First-principles data

PBEsol run on cubic gold (Fm-3m), substitutional Rh (Au site) at the 1/2⟨110⟩ dislocation of 60° character, dislocation with b = 1/2⟨110⟩ lying along ⟨110⟩ in the (111) slip plane, defect–image distance 8.7 Å along the line (remark: the same calculation in r2SCAN missed its lab check in other metals) finished: binding energy to the dislocation (positive if they attract) = 0.03 eV
r²SCAN ΔSCF on r²SCAN+rVV10 geometries run on pristine monoclinic HfO2(001), Cl atom (bonded to Si; one of 2 alike) of intact adsorbed SiCl4, adsorbed at an areal density of 0.95/nm² (remark: not checked against measurements; the surface is metastable, as it has a lower form; at best metastable, as a reacted form is lower) finished: core-level Cl 2p3/2 binding-energy shift (relative to Cl bonded to Si in gaseous SiCl4) = -3.52 eV, initial-state part of the Cl 2p3/2 shift (relative to Cl bonded to Si in gaseous SiCl4) = -2.23 eV, final-state (screening) part of the Cl 2p3/2 shift (relative to Cl bonded to Si in gaseous SiCl4) = -1.29 eV
r²SCAN on HSE06 geometries run on monoclinic ZrO2 (P21/c), Ni on Zr's site, charge +1, spin 1/2, about C1 symmetry, nucleus: O with 3 Zr at 2.05 to 2.19 Å, 2.83 Å from the atom with the most spin (remark: a lower, rearranged state exists; in a test radical the isotropic part was over 25% off the all-electron value) finished: isotropic ¹⁷O hyperfine coupling a = -7.65 MHz, axial ¹⁷O hyperfine coupling b (A∥ = a + 2b) = -6.75 MHz
rev-vdW-DF2 run on subsurface O_i beneath Co/Si-terminated CoSi(100), O adlayer at 10.3 at./nm² (8 at./cell), most weakly held atom buried at its energetically preferred site no more than 2.15 Å down, rest of the layer still on the surface finished: height of O above the clean surface's top atoms = -0.40 Å, distance from O to the nearest Si = 1.74 Å, distance from O to the nearest Co = 1.93 Å, distance from O to the nearest other O of the layer = 2.33 Å, Bader charge of O = -1.46 e